Relaxed structures from a DFT study of a Ga vacancy near the interface of HfO2 on GaAs(110)

They can include metastable forms and reference structures, such as a clean host or a free molecule. Learned potentials proposed many of the starting structures, and made any amorphous part.

A periodic cell (As48Ga47H4Hf39O78, net moment 1 μB), relaxed in r2SCAN:
216
Lattice="11.3358 0 0 0 12.0234 0 -0.0142 0.5917 27.5038" pbc="T T T"
Ga 8.226 2.27 0.104
As 1.263 0.096 0.31
As 6.928 4.394 0.304
Ga 2.827 2.046 0.438
As 1.328 4.053 0.438
Ga 8.712 10.37 0.492
Ga 2.751 10.172 0.637
Ga 8.523 6.199 0.654
As 1.308 8.113 0.736
As 7.326 8.341 0.677
Ga 2.622 6.048 0.813
Ga 5.813 0.1 2.127
As 9.829 2.179 2.203
Ga 0.056 0.203 2.419
As 4.316 2.12 2.402
Ga 5.642 4.19 2.4
Ga 11.307 4.095 2.455
As 4.314 6.252 2.52
Ga 5.631 8.343 2.499
As 9.992 6.182 2.58
As 9.984 10.24 2.565
As 4.213 10.325 2.571
Ga 0.034 8.228 2.8
As 7.064 0.164 4.301
Ga 8.504 2.133 4.282
As 1.465 0.172 4.424
Ga 2.918 2.124 4.412
As 1.461 4.174 4.399
As 7.074 4.16 4.406
Ga 8.475 6.159 4.488
Ga 2.813 6.262 4.486
As 7.088 8.207 4.475
Ga 8.504 10.218 4.498
As 1.624 8.433 4.625
As 9.928 2.17 6.305
Ga 5.647 12.153 6.302
Ga 0.045 0.137 6.419
Ga 0.026 4.162 6.377
Ga 5.678 4.153 6.425
Ga 0.06 8.143 6.444
Ga 5.651 8.202 6.448
As 4.179 10.179 6.371
As 4.265 2.161 6.451
As 4.266 6.18 6.473
As 9.921 6.169 6.461
As 9.949 10.171 6.484
Ga 8.508 2.145 8.325
As 7.082 12.159 8.326
Ga 2.839 2.147 8.45
As 1.45 4.178 8.371
As 7.081 4.167 8.432
Ga 8.499 6.173 8.447
Ga 2.816 10.177 8.416
Ga 2.862 6.183 8.488
As 1.416 8.165 8.502
As 7.076 8.2 8.458
Ga 8.54 10.172 8.483
As 1.396 12.191 8.482
As 9.956 2.189 10.318
Ga 5.665 12.175 10.323
Ga 0.05 4.185 10.353
Ga 5.629 4.156 10.434
As 9.915 6.164 10.447
Ga 5.641 8.22 10.447
As 4.228 2.143 10.469
As 4.256 6.194 10.514
Ga 0.045 8.129 10.525
As 4.189 10.205 10.451
As 9.982 10.152 10.502
Ga 0.013 12.194 10.538
Ga 8.488 2.265 12.246
As 7.263 12.176 12.194
As 1.506 4.163 12.324
As 7.02 4.183 12.436
Ga 8.377 6.203 12.358
As 7.016 8.224 12.45
Ga 8.563 10.116 12.497
Ga 2.727 10.201 12.492
Ga 2.901 2.123 12.575
Ga 2.966 6.132 12.644
As 1.444 8.107 12.566
As 1.354 12.226 12.637
Ga 5.669 12.101 13.934
As 10.005 2.332 14.198
Ga 11.315 4.494 14.15
As 9.66 6.237 14.408
Ga 11.169 8.19 14.422
As 4.152 10.226 14.403
Ga 5.687 4.157 14.53
Ga 5.638 8.239 14.504
As 4.333 2.062 14.561
Ga 11.114 12.226 14.636
As 4.286 6.179 14.746
As 9.783 10.189 14.677
H 8.95 2.392 15.281
O 1.152 5.057 15.425
O 6.491 11.691 15.591
H 6.595 8.467 15.715
O 7.018 4.133 15.955
O 0.397 8.022 16.315
O 0.08 0.728 16.516
Hf 4.367 11.939 16.62
Hf 8.324 5.628 16.741
Hf 1.563 6.258 16.827
O 8.658 7.904 17.216
O 9.066 3.833 17.306
Hf 10.24 9.075 17.339
O 6.525 6.311 17.432
Hf 7.235 11.626 17.384
O 3.083 1.202 17.473
O 5.852 1.208 17.464
O 2.735 10.763 17.481
Hf 6.923 2.879 17.623
O 3.234 7.501 17.632
O 8.527 1.326 17.688
Hf 10.389 2.345 17.655
O 2.887 4.928 17.712
O 5.375 10.522 17.768
O 8.984 10.674 17.814
O 5.091 3.795 17.853
O 0.229 5.545 18.047
Hf 4.636 5.955 18.023
Hf 1.295 12.2 18.066
O 1.08 2.477 18.207
Hf 3.21 3.032 18.391
Hf 3.708 9.306 18.485
O 8.714 5.964 18.749
O 0.074 10.428 18.677
Hf 7.417 7.585 18.937
O 10.809 0.944 19.137
O 10.627 7.952 19.06
O 5.278 7.774 19.235
O 7.247 11.808 19.49
Hf 10.548 5.945 19.648
Hf 9.321 11.707 19.614
O 7.159 3.235 19.661
O 10.419 3.474 19.677
O 2.159 9.083 19.869
O 7.698 9.295 19.88
O 1.935 0.687 19.99
O 4.347 2.154 20.043
O 4.924 5.244 19.983
O 2.255 3.761 20.058
O 4.212 10.379 20.223
Hf 0.721 2.422 20.446
Hf 0.168 9.164 20.381
Hf 6.284 10.493 20.66
O 7.252 6.839 20.835
Hf 8.78 3.407 20.938
O 8.934 1.263 20.98
Hf 5.532 3.463 20.974
O 0.675 6.404 21.041
O 10.137 10.612 21.093
O 9.414 5.299 21.235
Hf 3.493 0.601 21.251
Hf 5.261 6.801 21.28
O 3.291 7.078 21.454
Hf 2.263 5.178 21.565
O 5.429 12.119 21.622
O 10.049 8.05 21.697
Hf 3.131 9.176 21.753
O 5.298 8.834 21.884
O 0.168 1.292 22.094
O 0.886 3.711 22.117
O 7.223 4.352 22.123
O 4.114 4.3 22.247
O 1.145 8.932 22.24
O 7.543 10.868 22.344
O 2.898 1.886 22.585
Hf 8.187 6.279 22.588
O 3.06 11.071 22.578
O 5.934 2.33 22.714
Hf 9.204 9.587 22.757
Hf 9.671 0.902 22.876
O 9.329 3.003 22.859
Hf 0.21 7.264 23.082
O 5.877 6.515 23.195
O 7.747 8.28 23.349
O 1.782 5.901 23.387
Hf 6.263 12.286 23.416
O 10.001 6.065 23.625
Hf 0.943 2.436 23.758
O 10.039 11.153 23.811
Hf 5.803 8.66 23.927
O 3.54 8.822 23.949
Hf 4.229 3.058 23.97
Hf 7.606 3.199 24.016
O 7.917 1.152 24.052
O 10.266 8.611 24.199
O 5.542 10.615 24.305
O 4.595 0.973 24.498
O 7.819 5.342 24.489
O 10.714 1.461 24.624
Hf 3.415 11.4 24.574
O 1.725 12.467 24.672
O 2.428 3.235 24.836
O 4.016 5.058 24.796
O 0.185 4.238 24.904
O 5.928 3.544 25.025
Hf 5.828 5.695 25.214
O 0.898 7.289 25.18
Hf 2.041 5.272 25.301
O 0.979 9.892 25.333
Hf 9.823 5.109 25.391
Hf 11.318 11.686 25.415
O 5.691 7.634 25.578
Hf 2.572 8.559 25.695
O 8.823 3.39 25.786
Hf 10.753 8.589 26.106
O 3.443 10.332 26.318
O 3.124 6.779 26.435
O 9.748 6.805 26.581
O 10.026 10.44 26.61
H 3.866 2.632 26.783
H 6.457 8.895 26.953
As 7.075 0.709 27.474

A periodic cell (As48Ga47H4Hf39O78, charge +1), relaxed in r2SCAN:
216
Lattice="11.3358 0 0 0 12.0234 0 -0.0142 0.5917 27.5038" pbc="T T T"
As 7.002 0.136 -0.001
Ga 8.166 2.303 0.094
As 1.198 0.15 0.279
As 6.873 4.405 0.291
Ga 2.772 2.1 0.436
As 1.271 4.095 0.451
Ga 2.559 10.173 0.532
Ga 8.639 10.38 0.466
Ga 8.467 6.201 0.643
As 1.246 8.091 0.716
As 7.262 8.346 0.709
Ga 2.611 6.06 0.802
Ga 5.789 0.247 2.188
As 9.792 2.226 2.189
As 4.231 10.273 2.325
Ga 11.285 0.246 2.354
As 4.275 2.182 2.399
Ga 5.66 4.226 2.422
Ga 11.258 4.158 2.483
As 4.304 6.247 2.512
As 9.87 6.219 2.625
Ga 5.676 8.284 2.612
As 9.886 10.278 2.562
Ga 11.212 8.258 2.676
As 7.095 0.195 4.309
Ga 8.538 2.217 4.31
As 1.41 0.215 4.363
Ga 2.917 2.193 4.414
As 1.446 4.197 4.416
As 7.078 4.202 4.436
Ga 2.889 6.221 4.516
As 1.473 8.284 4.523
Ga 8.453 10.199 4.547
As 2.979 10.309 4.503
Ga 8.366 6.285 4.587
As 6.88 8.324 4.731
As 9.975 2.158 6.331
Ga 5.944 0.555 6.378
Ga 0.024 4.187 6.412
Ga 0.089 0.148 6.486
As 4.236 2.235 6.475
Ga 5.705 4.25 6.462
As 9.95 6.219 6.46
As 4.275 6.253 6.53
As 9.952 10.208 6.493
Ga 0.053 8.228 6.569
Ga 5.287 8.532 6.814
Ga 3.258 9.919 8.232
Ga 8.568 2.189 8.361
As 1.457 4.116 8.392
As 1.636 11.987 8.388
As 7.146 12.168 8.416
Ga 2.842 2.086 8.5
As 7.123 4.181 8.453
Ga 2.855 6.111 8.52
Ga 8.523 6.207 8.465
As 1.515 8.152 8.514
As 7.078 8.207 8.512
Ga 8.571 10.142 8.517
As 10.061 2.125 10.306
Ga 0.074 4.167 10.379
As 9.955 6.157 10.448
Ga 5.669 12.164 10.38
As 4.264 2.143 10.486
Ga 5.658 4.168 10.455
As 4.291 6.194 10.531
Ga 0.097 8.12 10.535
Ga 5.715 8.216 10.544
As 10.037 10.131 10.504
As 4.245 10.169 10.475
Ga 0.155 12.111 10.456
Ga 8.557 2.225 12.229
As 7.308 12.155 12.206
As 1.543 4.153 12.334
As 7.086 4.149 12.424
Ga 8.428 6.181 12.375
As 7.083 8.197 12.526
Ga 8.609 10.102 12.505
Ga 2.758 10.183 12.494
Ga 2.926 2.112 12.582
As 1.484 8.089 12.576
As 1.395 12.207 12.613
Ga 3.005 6.119 12.662
Ga 5.693 12.088 13.93
As 10.048 2.323 14.197
Ga 0.022 4.484 14.161
As 9.701 6.216 14.423
Ga 11.196 8.18 14.42
As 4.179 10.215 14.405
Ga 5.729 4.14 14.513
As 4.366 2.05 14.554
Ga 5.67 8.237 14.553
Ga 11.144 12.215 14.622
As 9.821 10.182 14.678
As 4.339 6.158 14.756
H 8.98 2.373 15.27
O 1.205 5.056 15.421
O 6.506 11.681 15.588
H 6.579 8.484 15.797
O 7.036 4.119 15.952
O 0.41 8.019 16.317
O 0.086 0.723 16.511
Hf 4.368 11.941 16.614
Hf 8.336 5.618 16.742
Hf 1.561 6.258 16.834
O 8.667 7.891 17.211
O 9.067 3.823 17.314
Hf 10.243 9.068 17.329
O 6.534 6.297 17.434
Hf 7.232 11.615 17.381
O 3.082 1.203 17.466
O 5.854 1.2 17.46
O 2.732 10.762 17.47
Hf 10.391 2.338 17.643
Hf 6.921 2.872 17.619
O 3.236 7.5 17.615
O 8.533 1.314 17.694
O 2.881 4.932 17.73
O 5.088 3.789 17.846
O 5.371 10.522 17.772
O 8.975 10.657 17.812
O 0.211 5.532 18.031
Hf 4.635 5.951 18.003
Hf 1.297 12.2 18.058
O 1.08 2.479 18.203
Hf 3.205 3.032 18.387
Hf 3.701 9.306 18.469
O 0.067 10.431 18.672
O 8.711 5.959 18.753
Hf 7.418 7.581 18.927
O 10.811 0.95 19.134
O 10.634 7.944 19.051
O 5.272 7.769 19.227
O 7.245 11.806 19.489
Hf 10.544 5.934 19.641
Hf 9.32 11.711 19.592
O 7.149 3.234 19.658
O 10.416 3.479 19.68
O 2.148 9.075 19.857
O 7.683 9.286 19.889
O 1.925 0.684 19.987
O 4.336 2.153 20.044
O 4.907 5.239 19.981
O 2.246 3.757 20.061
O 4.194 10.382 20.213
Hf 0.713 2.42 20.439
Hf 0.158 9.167 20.366
Hf 6.268 10.496 20.642
O 7.241 6.83 20.826
Hf 8.77 3.408 20.926
O 8.922 1.268 20.969
Hf 5.521 3.467 20.965
O 0.663 6.394 21.043
O 10.12 10.614 21.079
Hf 3.482 0.6 21.243
O 9.404 5.297 21.236
Hf 5.249 6.81 21.256
O 3.277 7.076 21.451
Hf 2.258 5.173 21.56
O 5.414 12.118 21.617
O 10.033 8.045 21.678
Hf 3.114 9.173 21.734
O 5.279 8.839 21.877
O 0.149 1.29 22.091
O 0.877 3.709 22.121
O 7.205 4.349 22.118
O 4.097 4.289 22.249
O 1.129 8.93 22.233
O 7.52 10.867 22.344
O 2.878 1.875 22.591
Hf 8.17 6.271 22.576
O 3.046 11.068 22.573
O 5.92 2.328 22.717
Hf 9.179 9.586 22.725
Hf 9.646 0.908 22.858
O 9.304 3.001 22.857
Hf 0.185 7.256 23.054
O 5.853 6.516 23.184
O 7.73 8.276 23.332
O 1.765 5.904 23.385
Hf 6.245 12.281 23.41
O 9.979 6.065 23.628
Hf 0.924 2.429 23.748
O 10.014 11.152 23.794
Hf 5.796 8.664 23.912
O 3.52 8.82 23.94
Hf 4.206 3.057 23.962
Hf 7.573 3.194 24
O 7.895 1.148 24.059
O 10.235 8.612 24.174
O 5.519 10.614 24.313
O 4.574 0.973 24.5
O 7.797 5.334 24.483
O 10.688 1.464 24.615
Hf 3.396 11.406 24.555
O 1.692 12.45 24.672
O 2.405 3.229 24.841
O 3.984 5.062 24.795
O 0.161 4.238 24.911
O 5.901 3.549 25.023
Hf 5.8 5.703 25.185
O 0.857 7.287 25.172
Hf 2.008 5.267 25.287
O 0.927 9.886 25.34
Hf 9.792 5.107 25.389
Hf 11.267 11.685 25.386
O 5.691 7.641 25.569
Hf 2.526 8.55 25.646
O 8.792 3.387 25.799
Hf 10.699 8.59 26.074
O 3.378 10.33 26.314
O 3.091 6.796 26.434
O 9.695 6.812 26.584
O 9.961 10.442 26.602
H 3.829 2.668 26.805
H 6.289 8.887 27.062

A periodic cell (As48Ga47H4Hf39O78, charge +1), relaxed in r2SCAN:
216
Lattice="11.3358 0 0 0 12.0234 0 -0.0142 0.5917 27.5038" pbc="T T T"
Ga 8.154 2.301 0.037
As 1.32 0.153 0.278
As 6.892 4.415 0.272
Ga 2.884 2.13 0.442
As 1.336 4.062 0.442
Ga 8.714 10.344 0.501
Ga 2.643 10.146 0.618
Ga 8.521 6.174 0.656
As 1.286 8.091 0.738
As 7.293 8.332 0.73
Ga 2.646 6.05 0.805
Ga 11.053 0.227 2.018
Ga 5.913 0.249 2.131
As 9.737 2.243 2.167
As 4.391 2.162 2.377
Ga 5.696 4.236 2.409
As 4.308 10.388 2.442
Ga 0.03 4.042 2.492
As 9.995 6.109 2.573
As 4.286 6.207 2.554
Ga 5.625 8.266 2.605
As 10.019 10.179 2.616
Ga 0.043 8.113 2.814
As 7.061 0.171 4.346
Ga 8.48 2.139 4.301
Ga 3.131 1.687 4.419
As 1.537 3.786 4.406
As 7.089 4.154 4.427
As 2.791 11.046 4.357
Ga 2.751 5.975 4.506
Ga 8.51 6.131 4.503
As 7.136 8.191 4.502
Ga 8.487 10.248 4.517
As 1.622 8.125 4.603
As 9.908 2.172 6.332
As 4.209 10.323 6.316
Ga 5.741 0.207 6.428
Ga 0.095 4.107 6.369
Ga 5.599 8.201 6.387
As 4.323 2.174 6.5
Ga 5.699 4.187 6.453
As 9.951 6.1 6.465
As 4.251 6.152 6.463
Ga 0.098 8.052 6.464
As 9.95 10.067 6.484
Ga 11.055 12.156 6.86
Ga 8.506 2.173 8.398
As 1.462 4.187 8.39
Ga 8.502 6.17 8.441
As 7.031 8.188 8.419
Ga 2.811 10.184 8.388
As 7.151 12.152 8.401
As 1.431 0.185 8.54
Ga 2.866 2.192 8.472
As 7.086 4.167 8.46
Ga 2.886 6.185 8.503
As 1.438 8.157 8.506
Ga 8.531 10.128 8.526
As 9.978 2.208 10.354
Ga 0.058 4.212 10.371
As 9.915 6.183 10.443
Ga 5.638 8.223 10.444
As 4.189 10.207 10.42
Ga 5.673 12.175 10.354
As 4.238 2.14 10.492
Ga 5.628 4.163 10.458
As 4.263 6.193 10.531
Ga 0.062 8.133 10.54
As 9.991 10.14 10.52
Ga -0.006 12.201 10.6
As 7.272 12.184 12.216
Ga 8.487 2.279 12.269
As 1.514 4.177 12.334
As 7.026 4.194 12.447
Ga 8.377 6.218 12.359
As 7.013 8.232 12.443
Ga 8.557 10.121 12.509
Ga 2.736 10.204 12.479
Ga 2.897 2.135 12.59
As 1.454 8.112 12.574
Ga 2.969 6.143 12.664
As 1.365 12.226 12.659
Ga 5.662 12.114 13.937
As 10.013 2.343 14.211
Ga 11.314 4.508 14.154
As 9.66 6.25 14.407
Ga 11.169 8.202 14.42
As 4.152 10.235 14.396
Ga 5.684 4.173 14.533
Ga 5.643 8.254 14.504
As 4.332 2.075 14.568
Ga 11.108 12.229 14.644
As 9.778 10.195 14.681
As 4.294 6.194 14.758
H 8.96 2.399 15.298
O 1.158 5.077 15.419
O 6.477 11.697 15.595
H 6.61 8.484 15.707
O 7.013 4.145 15.956
O 0.394 8.035 16.314
O 0.073 0.733 16.517
Hf 4.361 11.949 16.618
Hf 8.319 5.639 16.739
Hf 1.555 6.274 16.826
O 8.655 7.914 17.213
O 9.056 3.844 17.309
Hf 10.234 9.085 17.333
O 6.519 6.326 17.433
Hf 7.227 11.637 17.383
O 3.078 1.212 17.474
O 5.846 1.218 17.465
O 2.725 10.773 17.476
Hf 10.382 2.356 17.647
Hf 6.916 2.89 17.62
O 3.226 7.514 17.632
O 8.524 1.335 17.689
O 2.879 4.941 17.71
O 5.367 10.533 17.775
O 8.973 10.68 17.811
O 5.085 3.808 17.857
O 0.218 5.552 18.04
Hf 4.627 5.968 18.013
Hf 1.291 12.214 18.063
O 1.075 2.488 18.203
Hf 3.201 3.045 18.384
Hf 3.697 9.32 18.479
O 8.707 5.977 18.749
O 0.059 10.445 18.68
Hf 7.414 7.6 18.93
O 10.804 0.961 19.136
O 10.625 7.962 19.055
O 5.27 7.791 19.236
O 7.244 11.82 19.489
Hf 10.541 5.955 19.641
Hf 9.32 11.717 19.6
O 7.148 3.247 19.657
O 10.413 3.489 19.673
O 2.148 9.095 19.868
O 7.69 9.304 19.888
O 1.924 0.696 19.992
O 4.334 2.165 20.045
O 4.899 5.259 19.986
O 2.244 3.773 20.054
O 4.194 10.398 20.221
Hf 0.713 2.433 20.439
Hf 0.158 9.179 20.373
Hf 6.271 10.508 20.647
O 7.242 6.848 20.828
Hf 8.771 3.417 20.923
O 8.924 1.276 20.974
Hf 5.518 3.48 20.963
O 0.665 6.414 21.042
O 10.124 10.626 21.09
Hf 3.483 0.611 21.248
O 9.406 5.307 21.232
Hf 5.249 6.828 21.262
O 3.279 7.095 21.465
Hf 2.259 5.187 21.558
O 5.419 12.13 21.619
O 10.037 8.058 21.688
Hf 3.117 9.193 21.745
O 5.283 8.857 21.886
O 0.155 1.302 22.091
O 0.88 3.722 22.117
O 7.209 4.361 22.113
O 4.096 4.299 22.247
O 1.132 8.948 22.24
O 7.527 10.874 22.347
O 2.879 1.891 22.591
Hf 8.177 6.287 22.574
O 3.055 11.084 22.584
O 5.921 2.34 22.712
Hf 9.19 9.596 22.74
Hf 9.655 0.92 22.863
O 9.316 3.013 22.852
Hf 0.201 7.272 23.063
O 5.859 6.532 23.185
O 7.742 8.286 23.343
O 1.769 5.91 23.383
Hf 6.251 12.292 23.411
O 9.989 6.081 23.622
Hf 0.934 2.442 23.747
O 10.032 11.162 23.802
Hf 5.807 8.677 23.918
O 7.902 1.163 24.049
Hf 4.212 3.061 23.963
Hf 7.576 3.21 23.984
O 3.531 8.858 23.962
O 10.256 8.625 24.189
O 5.537 10.626 24.324
O 4.579 0.974 24.497
O 7.802 5.348 24.474
O 10.706 1.468 24.621
Hf 3.412 11.394 24.576
O 1.714 12.457 24.678
O 2.412 3.236 24.844
O 3.995 5.064 24.782
O 0.169 4.251 24.909
O 5.912 3.556 25.021
Hf 5.806 5.713 25.184
O 0.891 7.297 25.181
Hf 2.025 5.274 25.287
O 0.971 9.894 25.342
Hf 9.798 5.117 25.375
Hf 11.295 11.681 25.378
O 5.691 7.651 25.572
Hf 2.565 8.557 25.687
O 8.804 3.392 25.769
Hf 10.743 8.586 26.087
O 3.122 6.781 26.431
O 3.417 10.339 26.358
O 9.73 6.814 26.576
O 10.017 10.441 26.62
H 3.885 2.619 26.765
H 6.442 8.891 26.989
As 7.086 0.683 27.465

A periodic cell (As48Ga47H4Hf39O78, charge +1), relaxed in r2SCAN:
216
Lattice="11.3358 0 0 0 12.0234 0 -0.0142 0.5917 27.5038" pbc="T T T"
Ga 8.148 2.26 0.035
As 1.305 0.089 0.307
As 6.923 4.406 0.27
Ga 2.852 2.035 0.412
As 1.362 4.024 0.453
Ga 8.77 10.357 0.491
Ga 8.571 6.16 0.65
Ga 2.768 10.153 0.649
As 1.333 8.107 0.741
As 7.4 8.313 0.669
Ga 2.617 6.035 0.82
As 9.686 2.151 2.105
Ga 5.893 12.065 2.104
Ga 11.316 0.3 2.326
As 4.458 2.087 2.3
Ga 11.239 3.982 2.387
Ga 5.709 4.198 2.392
As 4.363 6.237 2.478
Ga 5.689 8.364 2.465
As 10.04 6.124 2.585
As 4.259 10.31 2.579
As 10.041 10.253 2.589
Ga 0.036 8.199 2.758
As 7.087 0.134 4.312
Ga 8.486 2.124 4.285
As 1.179 0.903 4.423
Ga 3.318 2.04 4.391
As 1.232 3.479 4.397
As 7.105 4.154 4.408
Ga 8.513 6.147 4.48
Ga 3.063 6.598 4.504
As 7.14 8.183 4.46
Ga 8.534 10.209 4.502
As 1.584 8.456 4.623
Ga 5.711 12.081 6.341
As 9.761 2.171 6.428
Ga 5.742 4.143 6.438
Ga 11.284 4.068 6.428
Ga 5.72 8.185 6.439
As 4.242 10.13 6.359
Ga 11.281 0.262 6.507
As 4.379 2.118 6.535
As 4.324 6.15 6.522
As 9.956 6.147 6.452
Ga 0.065 8.136 6.478
As 9.995 10.186 6.474
Ga 8.412 2.158 8.435
As 1.453 4.169 8.359
Ga 8.529 6.16 8.441
Ga 2.855 10.177 8.375
As 7.086 12.126 8.391
Ga 2.84 2.141 8.47
As 7.064 4.197 8.491
Ga 2.85 6.184 8.494
As 1.435 8.177 8.511
As 7.12 8.203 8.464
Ga 8.585 10.175 8.485
As 1.413 12.185 8.49
As 9.958 2.193 10.347
Ga 0.06 4.182 10.351
As 9.925 6.173 10.447
Ga 5.644 8.219 10.428
Ga 5.651 12.165 10.358
As 4.228 2.149 10.483
Ga 5.6 4.181 10.464
As 4.236 6.211 10.523
Ga 0.055 8.134 10.533
As 4.183 10.201 10.465
As 9.996 10.158 10.514
Ga 0.026 12.2 10.549
As 7.264 12.192 12.209
Ga 8.489 2.282 12.27
As 1.503 4.176 12.323
As 7.016 4.199 12.443
Ga 8.376 6.212 12.352
As 7.012 8.236 12.441
Ga 8.562 10.127 12.499
Ga 2.71 10.207 12.493
Ga 2.897 2.132 12.587
As 1.432 8.117 12.578
Ga 2.955 6.148 12.657
As 1.348 12.238 12.654
Ga 5.664 12.114 13.941
Ga 11.309 4.513 14.148
As 10.003 2.352 14.213
As 9.649 6.254 14.404
Ga 11.152 8.208 14.426
As 4.144 10.241 14.398
Ga 5.683 4.171 14.535
Ga 5.632 8.254 14.493
As 4.325 2.079 14.566
Ga 11.098 12.237 14.645
As 4.284 6.196 14.742
As 9.763 10.204 14.677
H 8.955 2.417 15.304
O 1.154 5.099 15.402
O 6.473 11.698 15.596
H 6.591 8.492 15.7
O 7.01 4.144 15.953
O 0.385 8.041 16.311
O 0.07 0.732 16.514
Hf 4.36 11.945 16.629
Hf 8.315 5.641 16.743
Hf 1.552 6.276 16.829
O 8.649 7.912 17.212
O 9.053 3.844 17.308
Hf 10.229 9.083 17.345
O 6.514 6.323 17.428
Hf 7.231 11.639 17.387
O 3.072 1.21 17.47
O 5.842 1.217 17.467
O 2.727 10.769 17.481
Hf 6.914 2.888 17.621
O 3.224 7.509 17.629
O 8.516 1.338 17.677
Hf 10.378 2.356 17.657
O 2.876 4.937 17.703
O 5.367 10.53 17.774
O 8.979 10.685 17.812
O 5.081 3.806 17.851
O 0.211 5.549 18.031
Hf 4.626 5.962 18.02
Hf 1.286 12.208 18.065
O 1.071 2.482 18.202
Hf 3.198 3.041 18.384
Hf 3.698 9.313 18.485
O 8.703 5.975 18.749
O 0.064 10.435 18.683
Hf 7.408 7.596 18.935
O 10.799 0.951 19.135
O 10.62 7.956 19.057
O 5.268 7.784 19.235
O 7.245 11.817 19.489
Hf 10.541 5.948 19.641
Hf 9.319 11.708 19.617
O 7.152 3.239 19.656
O 10.412 3.48 19.672
O 2.151 9.086 19.868
O 7.695 9.306 19.874
O 1.926 0.692 19.989
O 4.335 2.161 20.039
O 4.911 5.252 19.98
O 2.243 3.769 20.051
O 4.199 10.39 20.223
Hf 0.714 2.426 20.444
Hf 0.162 9.167 20.38
Hf 6.275 10.5 20.652
O 7.245 6.85 20.832
Hf 8.773 3.41 20.932
O 8.93 1.267 20.983
Hf 5.522 3.47 20.963
O 0.668 6.41 21.036
O 10.132 10.614 21.096
Hf 3.487 0.603 21.247
O 9.408 5.302 21.229
Hf 5.253 6.811 21.273
O 3.284 7.085 21.458
Hf 2.259 5.182 21.559
O 5.426 12.129 21.613
O 10.041 8.052 21.698
Hf 3.124 9.184 21.75
O 5.293 8.844 21.88
O 0.163 1.295 22.093
O 0.883 3.713 22.116
O 7.215 4.36 22.112
O 4.105 4.302 22.242
O 1.138 8.939 22.241
O 7.535 10.866 22.343
O 2.891 1.89 22.585
Hf 8.186 6.286 22.578
O 3.061 11.077 22.582
O 5.927 2.338 22.709
Hf 9.2 9.592 22.755
Hf 9.666 0.912 22.879
O 9.323 3.011 22.857
Hf 0.209 7.265 23.072
O 5.869 6.526 23.191
O 1.771 5.897 23.382
O 7.748 8.282 23.352
Hf 6.258 12.29 23.408
O 9.999 6.068 23.619
Hf 0.946 2.433 23.752
O 10.039 11.155 23.812
Hf 5.807 8.671 23.917
O 3.541 8.829 23.944
O 7.908 1.16 24.046
Hf 4.221 3.061 23.963
Hf 7.584 3.207 23.99
O 10.266 8.612 24.2
O 5.539 10.622 24.304
O 4.593 0.975 24.494
O 7.808 5.348 24.476
O 10.719 1.46 24.626
Hf 3.423 11.396 24.576
O 1.731 12.465 24.671
O 2.425 3.232 24.844
O 4.003 5.066 24.78
O 0.181 4.239 24.913
O 5.917 3.556 25.022
Hf 5.813 5.711 25.193
O 0.914 7.291 25.178
Hf 2.034 5.271 25.295
O 1.002 9.883 25.333
Hf 9.809 5.099 25.372
Hf -0.008 11.679 25.397
O 5.669 7.649 25.573
Hf 2.598 8.551 25.689
O 8.803 3.381 25.765
Hf 10.777 8.577 26.092
O 3.454 10.325 26.33
O 3.121 6.764 26.45
O 9.782 6.782 26.578
O 10.066 10.432 26.618
H 3.905 2.625 26.772
H 6.531 8.862 26.943
As 7.094 0.64 27.439
